compound & space group & functional & remark & result \\
\hline
La2NiGaC & P4/mmm & HSE & without LO-TO splitting & highest phonon wavenumber at q = 0 (without LO–TO splitting) 778 cm-1 \\
La2InGaO6 & R-3, No. 148 & MACE-MPA-0 (machine-learned potential) & - & mean atomic volume 13.2 Å³/atom \\